Simulation summary

the gas-phase dissociation SnH3Cl → SnH3 + Cl by r²SCAN-D4//ωB97X-D3(BJ) (remark: not checked against measurements) => energy required to break the bond at T = 0 K 3.91 eV
vapor-phase elimination of atomic O from Al(O)H to give AlH by r²SCAN-D4//ωB97X-D3(BJ) (remark: not checked against measurements) => energy required to break the bond at T = 0 K 5.42 eV
vapor-phase elimination of atomic F from MnF2 to give MnF by CCSD(T)//ωB97X-D3(BJ) (remark: not checked against measurements) => energy required to break the bond at T = 0 K 5.59 eV
gas-phase dissociation InMe(vinyl) → InMe + C2H3 by B2GP-PLYP-D3(BJ)//ωB97X-D3(BJ) (remark: not checked against measurements) => energy required to break the bond at T = 0 K 1.41 eV
the gas-phase dissociation TaO2Br → TaO2 + Br by B2GP-PLYP-D3(BJ)//ωB97X-D3(BJ) (remark: not checked against measurements) => energy required to break the bond at T = 0 K 3.97 eV
the gas-phase dissociation c-C3H6 → C3H5 (SMILES [CH]1CC1) + H, parent molecule: cyclopropane by ωB97M-V//ωB97X-D3(BJ) (remark: not checked against measurements) => energy required to break the bond at T = 0 K 4.61 eV
the gas-phase dissociation Ni(C2H4)(CO)2 → Ni(CO)2 + C2H4 by r²SCAN-D4//ωB97X-D3(BJ) (remark: not checked against measurements) => energy required to break the bond at T = 0 K 1.65 eV
gas-phase dissociation GaH3(OMe2) → GaH2(OMe2) + H by ωB97M-V//ωB97X-D3(BJ) (remark: not checked against measurements) => energy required to break the bond at T = 0 K 3.52 eV
gas-phase dissociation RhCp(CO)(NCMe) → RhCp(NCMe) + CO, NCMe: acetonitrile by B2GP-PLYP-D3(BJ)//ωB97X-D3(BJ) (remark: not checked against measurements) => energy required to break the bond at T = 0 K 2.57 eV
the gas-phase dissociation n-C4F9 → n-C3F7 + CF2, parent molecule: nonafluorobutyl radical by PBE0-D3(BJ)//ωB97X-D3(BJ) (remark: not checked against measurements) => energy required to break the bond at T = 0 K 2.34 eV
gas-phase dissociation ZnCl(OtBu) → Zn(OtBu) + Cl by PBE0-D3(BJ)//ωB97X-D3(BJ) (remark: not checked against measurements) => energy required to break the bond at T = 0 K 4.44 eV
gas-phase dissociation Hacac → CH3CCHC(O)CH3 + OH, parent molecule: acetylacetone (enol) by B2GP-PLYP-D3(BJ)//ωB97X-D3(BJ) (remark: not checked against measurements) => energy required to break the bond at T = 0 K 5.11 eV